Formula, Symmetry, Case, Theory, Calculated smallest valence-to-conduction band gap at the same k-point [eV]
BaO₆SrZr₂, "R3m, rhombohedral", -, SCAN, 3.909
In2GaAlP4, P-4m2, -0.5% biaxial strain in the (001) plane, HSE06@PBE, 2.078